Simulation summary

Compound, Space group, System, Functional, Remark, Result
ScB3N4, Pm, -, PET-MAD-S 1.6 (machine-learned potential), without LO-TO splitting, highest optical phonon frequency at Γ 1242 cm^-1
Ba3MoO6, C2/m, "+2% biaxial strain in the (010) plane, other dimensions held", r²SCAN+D3(BJ), -, static k value 42.4